Computed values

compound  case  theory  remark  shift of the electron barrier (positive if the effective work function rises) [eV]
interstitial H in a TaN(001)/a-HfO2/TaN(001) stack with an excess of 4.8 O per nm²  3.2 Å inside the electrode from interface 1, 8.0×10¹³ per cm²  r2SCAN  one site in one model; includes a wider rearrangement of the stack; only its sign was checked against measurements  0.03
Cl substituting for O in an orthorhombic Hf0.5Zr0.5O2 stack between TiN(111) electrodes with 5.6 nm⁻² excess O  1.6 Å from the electrode's outer plane at interface 2, at a site bonded to 3 Ti + 1 Zr, 6.3×10¹³ per cm²  HSE06  one site in one model; run without spin; only its sign was checked against measurements  -0.12